Simulation summary

KNa4I5 in I4/mmm was studied in DFT-PBEsol (remark: without LO-TO splitting), where its ω_max(Γ) equals 157 cm-1. the GaPdRuZr(100) surface in I-4m2 (t_film = 4.2 Å) was studied in v2-sregTM, where its theoretical band gap Eg equals 0.00 eV. Bi4STe4Se in Cm was studied in HSE06+D3, where its theoretical band gap Eg equals 0.88 eV. Within OFR2, neutral V_Te (next to 4 Cd) in ZnCd3STe3 in Amm2 (32-atom supercell) is found to have a theoretical widest gap in the density of states around EF of 1.061 eV and a theoretical HOMO-LUMO energy gap ΔEHL of 1.061 eV. Within DFT-r2SCAN, the HgAg2GeSe3Te(010) surface in Cm (t_film = 12.6 Å) is found to have an average nearest-neighbour interatomic distance of 2.489 Å, a geometric slab thickness excluding atomic radii of 12.47 Å and a shortest interatomic distance d_min of 2.296 Å. Neutral V_Al in AlRh4Ca2Si3 in P-4m2 (40-atom supercell) was studied in MVS, where its density of states within about 0.4 eV of the Fermi energy equals 0.396 states/eV per atom. A neutral Ga-on-Cr antisite in Cr4NiGaS8 in I-4m2 (28-atom cell) was studied in DFT-PBEsol, where its density of states within about 0.4 eV of the Fermi energy equals 0.410 states/eV per atom, its spin polarisation in the vicinity of the Fermi level equals 35.66 %, its M_tot per cell equals 18 μ_B and its maximum site-projected spin moment equals 2.617 μ_B. Co_Si in Mn5Si3-type Zr5Si3 in P63/mcm (1 out of 12) was studied in DFT-PBEsol, where its density of states within about 0.4 eV of the Fermi energy equals 0.665 states/eV per atom. Within DFT-PBEsol, CuBaSe2 in P4/nmm is found to have a volume of 24.4 Å³ per atom. As_O in rhombohedral LAO in R-3c (1 out of 24) was studied in DFT-PBEsol, where its M_tot per cell equals 1 μ_B and its maximum site-projected spin moment equals 0.283 μ_B. Within DFT-r2SCAN, neutral Ba_i in Ga7CuBa2 in P4mm (30-atom supercell) is found to have a maximum atomic displacement in the host lattice of 1.743 Å. the Ga3CoZr2(10-10) surface in P63/mmc (t_film = 13.5 Å) was studied in DFT-r2SCAN, where its density of states within about 0.2 eV of the Fermi energy equals 0.876 states/eV per atom. Pt5IrMo2 in Amm2 was studied in DFT-r2SCAN, where its volume equals 15.2 Å³ per atom. Within DFT-r2SCAN, InRh3 in I4/mmm is found to have a volume of 15.1 Å³ per atom. Within DFT-r2SCAN, neutral V_O (next to 2 Ta and 1 Ti) in Ta2TiMgO8 in C2 (48-atom simulation cell, with respect to the elemental phases) is found to have a formation energy E_f of 5.63 eV. In_Sc (site 2 of 2) in AlSc2N3 in Pmmn (1 out of 16) was studied in PET-MAD-S 1.6 (machine-learned potential), where its energy of substitution equals 4.84 eV.